Simulation summary

At the PBE level, Ge2Sc2S2Te3 (Cm) (at 6 GPa) (remark: doubtful: the gap is so narrow that the bands may be inverted) shows an electron effective mass of 0.47 electron masses.

At the mBJ level, KBiSn2O6 (P4/mmm) shows an electron effective mass of 0.40 electron masses.

At the rev-vdW-DF2 level, BiMnS3 (C2/m) (+2.25% biaxial strain in the (010) plane, other dimensions held) shows an electron effective mass of 0.63 electron masses.

According to PBE, In3Al3PAs5 (P3m1) has an electron effective mass of 0.05 electron masses.